We ran r²SCAN on Ti2PtSi2 [C2/m] and found that its average energy of a set of vacancies is 1.26 eV. We ran r²SCAN on Nb6FeAl [Pm-3] and found that its average energy of a set of vacancies is 3.01 eV. When alpha-Ta5Si3 [I4/mcm] is calculated with r²SCAN, the average energy of a set of vacancies is 1.76 eV. When Ti4GeSi3 [P21/m] is calculated with r²SCAN, the average energy of a set of vacancies is 1.99 eV. When Y2CoAl8 [P4/mmm] is calculated with r²SCAN, the average energy of a set of vacancies is 1.30 eV. We ran r²SCAN on ZrMn6AlSn5 [P-6m2] and found that its average energy of a set of vacancies is 1.18 eV. We ran r²SCAN on Cu5Al3 [Cmmm] and found that its average energy of a set of vacancies is 0.40 eV. We ran r²SCAN on LaNi2In [Pmma] and found that its average energy of a set of vacancies is 1.03 eV. When tetrataenite (FeNi) is calculated with r²SCAN, the average energy of a set of vacancies is 1.89 eV. When Ti2GeSi [P2_1/m] is calculated with r²SCAN, the average energy of a set of vacancies is 1.95 eV. When Co13Ni16 [I-43m] is calculated with r²SCAN, the average energy of a set of vacancies is 1.24 eV. When Fe6Ga2Al [C2/m] is calculated with r²SCAN, the average energy of a set of vacancies is 1.44 eV. We ran r²SCAN on Mn2Pt5Ge [Cmmm] and found that its average energy of a set of vacancies is 0.98 eV. When ScWSi [P-62m] is calculated with LDA, the average energy of a set of vacancies is 2.42 eV. When La5Ge4 [Pnma] is calculated with r²SCAN, the average energy of a set of vacancies is 1.15 eV. When Hf2Ni4Cu3 [C2/m] is calculated with r²SCAN, the average energy of a set of vacancies is 1.54 eV. We ran r²SCAN on SrPtSn [Pnma] and found that its average energy of a set of vacancies is 1.25 eV. When GdTaSi [P4/nmm] is calculated with r²SCAN, the average energy of a set of vacancies is 3.09 eV. When SrMgCu4 [F-43m] is calculated with r²SCAN, the average energy of a set of vacancies is 0.63 eV. We ran r²SCAN on Zr3RuSi3 [Pnma] and found that its average energy of a set of vacancies is 2.31 eV. When Y2Rh2Al [Immm] is calculated with r²SCAN, the average energy of a set of vacancies is 1.86 eV. When Sc5Pt3 [P63/mcm] is calculated with r²SCAN, the average energy of a set of vacancies is 0.88 eV. When Ta2Mn3Si [P63/mmc] is calculated with r²SCAN, the average energy of a set of vacancies is 2.93 eV. We ran r²SCAN on La3Cu3Zn [Cmcm] and found that its average energy of a set of vacancies is 0.91 eV.